crystal; case; theory; remark; HOMO level, with the atom-side vacuum level as zero [eV]; absolute LUMO level on the vacuum scale, atom side [eV]
one Mn atom on free-standing pristine monolayer 1H-WSe2, at 4% biaxial tension; where it lands, in a periodic sheet of 81 atoms; r2SCAN+rVV10; the spin state depends on the k-mesh; -4.26; -4.16